Task: estimate the DFT (r2SCAN) result for Sc4Mg3Au (P4/mmm).
Answer: field gradient Vzz (Au) -14.3 ×10²¹ V/m², field gradient's asymmetry (Au) 0.00, quadrupole coupling size (Au) 189 MHz and highest NQR line (Au) 94.4 MHz

Task: estimate the r2SCAN+SOC result for rhombohedral LaSc2Co9 (R-3m).
Answer: orbital moments (spins along c, La) -0.029 μB, orbital moments (spins along c, Sc) -0.019 μB, orbital moments (spins along a, La) -0.021 μB and orbital moments (spins along a, Sc) -0.014 μB

Task: estimate the r2SCAN+SOC result for tetragonal Sc2FePd9 (P4/mmm).
Answer: orbital moments (spins along c, Fe) 0.060 μB and orbital moments (spins along a, Fe) 0.058 μB

Q: What does r2SCAN+rVV10 give for InSiTe3 (C2/m)?
A: The rms displacement along one axis at 298 K (In) is 0.132 Å, the rms displacement along one axis at 298 K (Si) is 0.112 Å and the rms displacement along one axis at 298 K (Te) is 0.118 Å.

Task: estimate the DFT (r2SCAN) result for orthorhombic PbAl2O4 (Ama2).
Answer: rms displacement along one axis at 0 K (Pb) 0.036 Å, rms displacement along one axis at 0 K (Al) 0.044 Å and rms displacement along one axis at 0 K (O) 0.060 Å

Task: estimate the DFT (r2SCAN) result for the 193Ir Mössbauer parameters of orthorhombic CuFeIrS4 (Imma).
Answer: quadrupole splitting (Ir) -1.63 mm/s, field gradient Vzz (Ir) -10.5 ×10²¹ V/m² and field gradient's asymmetry (Ir) 0.17

Task: estimate the DFT (r2SCAN) result for monoclinic BaPd(PO4)2 (C2/m).
Answer: electron polaron mass 5.8 m_e

Q: What does r2SCAN+SOC give for orthorhombic VAs (Cmcm)?
A: The orbital moments (spins along c, As) is 0.002 μB, the orbital moments (spins along a, V) is -0.018 μB and the orbital moments (spins along a, As) is 0.002 μB.

Q: What does HSE06+SOC give for holes in Mg2PdO4 (Cmmm)?
A: The Seebeck coefficient at 900 K (doping 1e+18 per cm³) is 812 μV/K, the Seebeck coefficient at 900 K (doping 1e+19 per cm³) is 614 μV/K, the Seebeck coefficient at 900 K (doping 1e+20 per cm³) is 418 μV/K and the Seebeck coefficient at 900 K (doping 1e+21 per cm³) is 239 μV/K.

Q: What does r2SCAN+rVV10 give for orthorhombic Ag2SnTe2Se (Cmc2_1)?
A: The rms displacement at 298 K (Ag, a) is 0.208 Å, the rms displacement at 298 K (Ag, b) is 0.214 Å, the rms displacement at 298 K (Ag, c) is 0.208 Å, the rms displacement at 298 K (Sn, a) is 0.132 Å, the rms displacement at 298 K (Sn, b) is 0.132 Å and the rms displacement at 298 K (Sn, c) is 0.126 Å.

Task: estimate the DFT (r2SCAN) result for tetragonal MgTaPt6 (P4/mmm).
Answer: field gradient Vzz (Ta) -2.25 ×10²¹ V/m²

Q: What does r2SCAN+rVV10 give for the 193Ir Mössbauer parameters of monoclinic IrO2H5Cl6 (C2/c)?
A: The quadrupole splitting (Ir) is 4.37 mm/s, the field gradient Vzz (Ir) is 26.4 ×10²¹ V/m² and the field gradient's asymmetry (Ir) is 0.67.

Q: What does r2SCAN with HSE06 band edges give for Sb on Ge's site in thortveitite-type Sc2Ge2O7 (C2/m) (in the growth that favours it most) (remark: The perfect crystal gains by a distortion that a defect or a carrier set off in another calculation, so it is probably unstable at 0 K, and these numbers are for the undistorted form)?
A: The formation energy with Fermi level in mid gap is 0.96 eV.

Task: estimate the DFT (r2SCAN) result for monoclinic CaCuP4O12 (C2/c) (calculated at 300 K).
Answer: lattice thermal conductivity within one 100 nm grain (a) 1.6 W/(m K), lattice thermal conductivity within one 100 nm grain (b) 1.9 W/(m K) and lattice thermal conductivity within one 100 nm grain (c) 1.4 W/(m K)

Task: estimate the r2SCAN+rVV10 with HSE06 band edges result for a Sb atom occupying a W lattice site in tungstenite (WS2) (P6_3/mmc) (at the allowed chemical potentials that minimize its formation energy) (remark: further charges may be stable).
Answer: formation energy with Fermi level at valence band top (charge 0) 3.90 eV, formation energy with Fermi level at valence band top (charge -1) 4.24 eV, formation energy with Fermi level at valence band top (charge -2) 5.73 eV and formation energy with Fermi level at valence band top (charge -3) 7.64 eV

Q: What does r2SCAN with HSE06 band edges give for a Nb-on-In antisite defect in monoclinic InNbO4 (C2/m)?
A: The transition level below conduction band (+2/+1) is 1.23 eV, the transition level below conduction band (+1/0) is 0.88 eV and the transition level below conduction band (0/-1) is 0.20 eV.